{"compound": "monoclinic CaSn5Se6", "space_group": "C2/m", "system": "holes", "method": "r2SCAN with spin–orbit coupling", "remark": "The undoped crystal's own electrons and holes change the coefficient by 10 μV/K or more up to 10¹⁹ per cm³ at 600 K and up to 10¹⁹ at 900 K, and the second set's often at heavier doping and lower temperature too. Those values hang on the gap, and on giving electrons and holes the same relaxation time. r2SCAN usually makes a gap too narrow. HSE06 gives these bands a gap of 0.35 eV", "peak relaxation-time-normalized power factor at 300 K [×10¹⁰ W/(m K² s)]": 9.9, "peak relaxation-time-normalized power factor at 600 K [×10¹⁰ W/(m K² s)]": 31, "peak relaxation-time-normalized power factor at 900 K [×10¹⁰ W/(m K² s)]": 55}
{"compound": "inverse spinel CuGa2O4", "space_group": "Imma", "system": "at 300 K", "method": "DFT (r2SCAN)", "phonon thermal conductivity in the a direction inside one 100 nm grain [W/m·K]": 11, "phonon thermal conductivity in the b direction inside one 100 nm grain [W/m·K]": 13, "lattice thermal conductivity along the c axis within a single 100 nm grain [W/m·K]": 7.0}
{"compound": "orthorhombic Rb2CoFeS4", "space_group": "Fddd", "system": "temperature: 300 K", "method": "r2SCAN+rVV10", "remark": "These force constants put the top of the spectrum at 394 cm⁻¹, where frozen waves give 440, so the fit is doubtful", "lattice thermal conductivity (κl) along [100] [W/m·K]": 2.8, "b-direction phonon thermal conductivity kph [W/m·K]": 0.92, "lattice part of the thermal conductivity along c [W/m·K]": 0.52}
{"compound": "tetragonal tungsten monoboride", "method": "DFT (r2SCAN)", "phonon energy at 50% accumulation of the 77 K electrical resistivity [meV]": 18}
{"compound": "monoclinic uranyl metaborate", "space_group": "C2/c", "system": "holes", "method": "HSE06 with spin–orbit coupling", "900 K Seebeck coefficient when doped to 1e+18 carriers per cubic centimeter [μV K⁻¹]": 808, "900 K Seebeck coefficient when doped to 1e+19 carriers per cubic centimeter [μV K⁻¹]": 610, "900 K Seebeck coefficient when doped to 1e+20 carriers per cubic centimeter [μV K⁻¹]": 412, "900 K Seebeck coefficient when doped to 1e+21 carriers per cubic centimeter [μV K⁻¹]": 215}
{"compound": "tetragonal thallium indium ditelluride", "method": "r2SCAN with spin–orbit coupling", "remark": "The undoped crystal's own electrons and holes change the coefficient by 10 μV/K or more up to 10¹⁸ per cm³ at 600 K and up to 10¹⁹ at 900 K, and the second set's often at heavier doping and lower temperature too. Those values hang on the gap, and on giving electrons and holes the same relaxation time. r2SCAN usually makes a gap too narrow. HSE06 gives these bands a gap of 0.84 eV", "intrinsic electrical conductivity in the a direction divided by the relaxation time at 300 K [×10¹⁸ per Ω m s]": 7.6e-06, "intrinsic electrical conductivity in the a direction divided by the relaxation time at 600 K [×10¹⁸ per Ω m s]": 0.011, "intrinsic electrical conductivity in the a direction divided by the relaxation time at 900 K [×10¹⁸ per Ω m s]": 0.16, "undoped electrical conductivity over relaxation time along the c axis at 300 K [×10¹⁸ per Ω m s]": 7.4e-06, "undoped electrical conductivity over relaxation time along the c axis at 600 K [×10¹⁸ per Ω m s]": 0.010, "undoped electrical conductivity over relaxation time along the c axis at 900 K [×10¹⁸ per Ω m s]": 0.16}
{"compound": "rhombohedral PbMgO3", "space_group": "R3c", "system": "temperature: 600 K", "method": "DFT (r2SCAN)", "cubic anharmonic force as a percentage of the harmonic force at classical thermal displacements": 23, "percentage of the inverse lifetime of heat-carrying phonons due to four-phonon collisions": 7, "percentage contribution of tunneling to thermal conductivity": 9}
{"compound": "C14 Laves phase TaCo2", "method": "DFT (r2SCAN)", "formation enthalpy [eV/atom]": -0.1}
{"compound": "Mg5ZnN4", "space_group": "Pmmn", "system": "electrons", "method": "HSE06 with spin–orbit coupling", "300 K Seebeck coefficient when doped to 1e+18 carriers per cubic centimeter [μV K⁻¹]": -288, "300 K Seebeck coefficient when doped to 1e+19 carriers per cubic centimeter [μV K⁻¹]": -116, "300 K Seebeck coefficient when doped to 1e+20 carriers per cubic centimeter [μV K⁻¹]": -30}
{"compound": "tetragonal Ba4Ga2Te2S5", "space_group": "P4/mbm", "method": "r2SCAN+rVV10", "vibrational Helmholtz energy A_vib at 50 K [meV/atom]": 27, "vibrational Helmholtz energy A_vib at 100 K [meV/atom]": 22, "vibrational Helmholtz energy A_vib at 200 K [meV/atom]": -2, "vibrational Helmholtz energy A_vib at 298 K [meV/atom]": -36, "vibrational Helmholtz energy A_vib at 600 K [meV/atom]": -184, "vibrational Helmholtz energy A_vib at 1000 K [meV/atom]": -439}
{"compound": "tetragonal Ag2MgSnS4", "space_group": "I-4", "method": "DFT (r2SCAN)", "Raman shift Δν̃ of the most intense peak [cm^-1]": 333, "% of total integrated Raman intensity in the dominant peak": 42, "scattering efficiency per unit path length and solid angle of the strongest Raman peak [×10⁻⁹ per cm per sr]": 5300, "total Raman scattering efficiency [×10⁻⁹ per cm per sr]": 13000, "mean ε∞": 5.87}
{"compound": "orthorhombic indium monosulfide", "space_group": "Pnnm", "system": "electrons", "method": "PBEsol on HSE06 bands", "drift mobility along the a axis at 300 K [cm²/(V s)]": 56, "carrier drift mobility in the b direction at 300 K [cm²/(V s)]": 160, "drift mobility along the c axis at 300 K [cm²/(V s)]": 89}